ordered Sn₀.₅Ge₀.₅O₂ (Cmmm, no. 65) by TPSS → formation energy -1.71 eV per atom
Ge2 Sb2 Te5 (Cm, no. 8) by LDA → formation energy -0.06 eV per atom; vs lab value: Ge2 Sb2 Te5 (layered tetradymite-like, P-3m1): formation enthalpy -96.16 kJ/mol (298 K, silver-saturated, extrapolated from 455-505 K, EMF of galvanic cells)
MnCuZn2 (P4/mmm) by MACE-MPA-0 (machine-learned potential) → formation energy -0.04 eV per atom
Ba1 O6 Pb2 Sr1 (P4/mmm, no. 123) by PBE (remark: doubtful: it includes the strain energy of another functional's geometry) → formation energy -1.58 eV per atom
Ge1 Mg1 O6 Sc2 (P2₁/c, no. 14) by r2SCAN → formation energy -3.07 eV per atom
LiAuCuGa (F-43m) by PBEsol → formation energy -0.30 eV per atom
TaNb3N4 (C2/m) by MACE-MPA-0 (machine-learned potential) → formation energy -0.96 eV per atom
S1 Se2 Te1 Zn4 (Pm, no. 6) by PBE+rVV10L (remark: doubtful: it includes the strain energy of another functional's geometry) → formation energy -0.61 eV per atom
Au1 K1 S3 Zr1 (Cmcm, no. 63) by PBE → formation energy -1.11 eV per atom
fluorite RuO₂ by r2SCAN → formation energy -1.08 eV per atom; vs lab value: RuO2 (P42/mnm): formation enthalpy -72.8 kcal/mol, or -1.05 eV/atom (298 K)
C6 Si5 Sn1 (R3, no. 146) by PBE+D3(BJ) (remark: doubtful: it includes the strain energy of another functional's geometry) → formation energy -0.07 eV per atom
In2 N5 Sc2 Y1 (R3̄m, no. 166) by MACE-MPA-0+D3(BJ) (machine-learned potential) → formation energy -1.14 eV per atom
Li1 Mn3 Na1 O7 (Fmmm, no. 69) by PBE+U → formation energy -1.96 eV per atom
Co1 Fe2 Ni1 (P4/mmm, no. 123) by PBE → formation energy 0.00 eV per atom
Ag1 Ca6 In1 (P6̄m2, no. 187) by PBEsol → formation energy -0.14 eV per atom
zincblende VN by LDA → formation energy -1.25 eV per atom; vs lab value: VN (Fm-3m): formation enthalpy -52 kcal/mol, or -1.13 eV/atom (298 K)